DFT results

Ru6Pt6CuNi3 (Fmm2), using the Ru6Co6CuNi3 cell parameters | BEEF-vdW | electronic DOS in a window of about ±0.4 eV centered on the Fermi energy 1.138 states/eV per atom
AgNa2Cl3 (P-3m1) | LDA | electron effective mass 0.36 m0
BaMg2Au2 (I4/mmm) | PBEsol | formation energy from the elements -0.6 eV/atom
InAu2Sb (P4/mmm), +1% [100] uniaxial strain | r2SCAN | calculated electronic band gap 0.0 eV